Compound & System & Functional & Remark & Oxygen K-edge photoabsorption onset (defined by σ reaching 0.25 Mb) [eV] & Center of mass of the O K-edge XAS spectrum between 528 and 548 eV [eV] & 1st peak energy in O K-XANES (of 3 peaks) [eV] & hν at the 2nd of 3 O K-edge absorption maxima [eV] & O K-edge absorption peak energy (3rd of 3 peaks) [eV] \\
\hline
amorphous InGaZnO4 of low density (5.53 g/cm³) & O atom (neighbours Ga at 1.85 Å (which has 4 O), Zn at 1.87 Å (3 O), Zn at 1.97 Å (4 O)), defect-free, quenched sample 3, 1 eV broadening, energy scale calibrated to ZnO's measured peak & r2SCAN with a full core hole & such values missed their lab check; a learned potential made the glass & 532.16 & 538.66 & 534.5 & 538.3 & 542.7 \\